DFT results

Formula & Symmetry & Case & Theory & Result \\
\hline
YSc$_2$InN$_4$ & Pmmm & +2.25% biaxial strain in the (010) plane & r2SCAN & longest distance from Y to its first shell of neighbours 2.383 Å; strain normal to the (010) plane -1.504 % \\
LaYO$_4$ & P1 & - & r2SCAN & longest distance from Y to its first shell of neighbours 2.480 Å \\
YClBr$_2$ & C2/m & +0.75% biaxial strain in the (001) plane & HSE06+D3 & longest distance from Y to its first shell of neighbours 2.799 Å; strain normal to the (001) plane -0.280 % \\
Y$_2$ScPt$_6$Pd$_3$ & C2/m & -0.75% biaxial strain in the (010) plane & r2SCAN & longest distance from Y to its first shell of neighbours 2.898 Å; strain normal to the (010) plane 0.659 % \\
Zn2Y2Cu2As3P & Cm & +2% biaxial strain in the (001) plane & r2SCAN & longest distance from Y to its first shell of neighbours 3.551 Å; strain normal to the (001) plane -1.941 % \\
LaYMo$_2$N$_6$ & Amm2 & - & r2SCAN & longest distance from Y to its first shell of neighbours 2.518 Å \\
YAgSn$_2$S$_4$ & P2/m & -1% uniaxial strain along [001] & r2SCAN & longest distance from Y to its first shell of neighbours 2.772 Å; mean transverse strain 0.405 % \\
Y$_2$ScInN$_4$ & Cmmm & at 8 GPa & r2SCAN & longest distance from Y to its first shell of neighbours 2.347 Å; change in volume -4.042 % \\